DFT results

r2SCAN ΔSCF on r2SCAN+rVV10 geometries run on fluorinated bixbyite In2O3(111), with 10.1 F per nm² (remark: its lab check passed, but had no case like this; one of several forms of this termination; its calibration, in a metal, may not carry over) finished: core-level In 3d5/2 binding energy (interior line, about 5 Å deep, from the vacuum level, calibrated to one measured line) = 450.53 eV
HSE06 ΔSCF on r2SCAN+rVV10 geometries run on clean amorphous InGaZnO₄ surface, surface In atom (bonded to 4 O, and to F of the adsorbate; 1.0 Å below the adsorbate-free surface's top heavy atom) beside intact adsorbed XeF2, coverage 0.86 × 10¹⁴ cm⁻² (remark: its lab check passed, but had no case like this; one small patch, and a learned potential made the glass; its calibration, in a metal, may not carry over; at best metastable, as a reacted form is lower) finished: core-level In 3d5/2 binding energy (from the vacuum level of the adsorbate-free surface, calibrated to one measured line) = 450.20 eV
HSE06 ΔSCF on r2SCAN+rVV10 geometries run on clean InP(110), surface In atom (bonded to 3 P, and to O of the adsorbate; 0.5 Å below the adsorbate-free surface's top heavy atom) beside intact adsorbed MeOH, coverage 0.68 × 10¹⁴ cm⁻² (remark: its lab check passed, but had no case like this; its calibration, in a metal, may not carry over) finished: core-level In 3d5/2 binding energy (from the vacuum level of the adsorbate-free surface, calibrated to one measured line) = 449.31 eV
HSE06 ΔSCF on r2SCAN+rVV10 geometries run on non-crystalline SiO₂ carrying 4.1 OH per nm² of surface, In atom (bonded to 3 O of the surface) of the adsorbed product of the step O-H* + (O)2InMe* → (O)3In* + CH4 (earlier: InMe3 binds at O-H and loses Me as CH4, then the grafted group loses Me as CH4 to another O-H), coverage 0.69 × 10¹⁴ cm⁻² (remark: its lab check passed, but had no case like this; one small patch, and a learned potential made the glass; the surface is metastable, as it has a lower form; its calibration, in a metal, may not carry over; the product may have lower forms) finished: core-level In 3d5/2 binding energy (from the vacuum level of the adsorbate-free surface, calibrated to one measured line) = 452.41 eV